First-principles data

- Si(001)/SiO$_{2}$ interface, model 2, Si dangling bond (backed by three Si, a centre of the Pb family) near the interface, 1.1 Å into the Si from interface 1, total charge 0, reaction: Si• + H2 → Si-H + H: DFT-r2SCAN (remark: one path at one site in one model; the same calculation in HSE06 missed its lab check) reaction energy from separated reactants to separated products 1.31 eV
- SiI$_{2}$* dissociation to SiI* + I* over Si-terminated HfSi(210) (lattice constants b < c < a): harmonic transition-state theory on optB88-vdW//rev-vdW-DF2 (remark: the same calculation in rev-vdW-DF2 missed its lab check on barriers) log10 of the forward rate constant in s⁻¹ (200 °C) 11.2, log10 of the forward rate constant in s⁻¹ (300 °C) 11.5, log10 of the forward rate constant in s⁻¹ (400 °C) 11.6, log10 of the backward rate constant in s⁻¹ (300 °C, per site at unit coverages) 10.7, log10 of the reaction probability per collision from the gas (300 °C) 0.0
- H interstitial near the amorphous Al$_{2}$O$_{3}$/monolayer WSe$_{2}$ interface, 0.4 Å into the monolayer WSe2 from interface 2, bonded to 1 O at charge +1, bonded to 1 Al at charge -1: HSE06+D3(BJ) (remark: one site in one model; one charge is only metastable; a charge may be bound only by the small cell; its depth differs with its charge; this method missed its lab check) transition level above valence band of monolayer WSe2 (+1/0) 2.48 eV, transition level below conduction band of monolayer WSe2 (+1/0) -0.73 eV, transition level above valence band of amorphous Al2O3 (+1/0) 4.68 eV, transition level below conduction band of amorphous Al2O3 (+1/0) 0.76 eV
- rutile germania, Mo$_{Ge}$ defect, net spin 0 μB at charge +2 and 1 μB at charge +1: DFT-HSE06 mass-weighted displacement ΔQ between the charge states (+2/+1) 2.15 amu^½ Å, largest displacement of an atom between the charge states (+2/+1) 0.11 Å
- zircon (ZrSiO$_{4}$), N$_{O}$–N$_{O}$ center, charge 0: DFT-r2SCAN (remark: such values missed their lab check) initial-state O 1s binding-energy shift from the perfect crystal (one atom 2.9 Å from the defect's centre) -0.08 eV, initial-state O 1s binding-energy shift from the perfect crystal (one atom 3.2 Å from the defect's centre) -0.16 eV, initial-state O 1s binding-energy shift from the perfect crystal (one atom 3.3 Å from the defect's centre) -0.13 eV, initial-state O 1s binding-energy shift from the perfect crystal (mean over 2 atoms 3.4 Å from the defect's centre) 0.18 eV, initial-state O 1s binding-energy shift from the perfect crystal (one atom 3.5 Å from the defect's centre) -0.03 eV, initial-state O 1s binding-energy shift from the perfect crystal (one atom 5.5 Å from the defect's centre) 0.24 eV
- near-interface Si dangling bond (three N neighbours) with an extra Br, Si$_{3}$N$_{4}$ on polar-face GaN, 1.0 Å into the amorphous Si3N4 from interface 2, the N face, (000-1), of GaN against Si3N4: DFT-HSE06 (remark: one site in one model; the defect moves or rebonds away from this site) net spin moment (charge state +1) 1 μB, length of the Br atom's shortest bond, to Si (charge state +1) 2.250 Å, intrinsic atomic orbital (IAO) charge of the Br atom (charge state +1) -0.09 e, largest Hirshfeld spin of one atom, on N (charge state +1) 0.66 μB
- Cl_O-doped cubic SrTiO$_{3}$ (Pm-3m) at 4.17% O-site occupancy (2.1×10^21 cm^-3), periodic array of neutral dopants, at the undoped r2SCAN lattice, no spin-orbit coupling: HSE06 on r2SCAN geometries (remark: this method missed its lab check; forms that distort the whole host were lower) optical effective mass (undoped host with as many electrons in rigid bands) 0.729 m_e, unscreened plasma energy (undoped host with as many electrons in rigid bands) 1.99 eV
- monoclinic gallium(III) oxide, Mn$_{Ga}$ defect, octahedral Ga site, neutral, 4 unpaired electrons, 1e20 defects/cm³, axes b < c < a: PBEsol (partly with r2SCAN force constants) + T-matrix and Boltzmann transport (remark: the same calculation in r2SCAN missed its lab check; leaves out scattering by the defect's spin or reorientation) lattice thermal conductivity at 300 K (along a) 12.2 W/(m K), lattice thermal conductivity at 300 K (along b) 20.2 W/(m K), lattice thermal conductivity at 300 K (perpendicular to a and b) 16.1 W/(m K)